First-principles data

| Compound | Functional | Shortest In-Br distance (centre to ligand) [Å] | Longest In-Br distance (centre to ligand) [Å] | In-S distance (centre to ligand) [Å] | Intrinsic atomic orbital charge on the central In [e] | Bader charge on the central In [e] |
|---|---|---|---|---|---|---|
| gaseous InBr3(SMe2) | PBE0-D3(BJ) | 2.470 | 2.489 | 2.628 | 0.69 | 1.43 |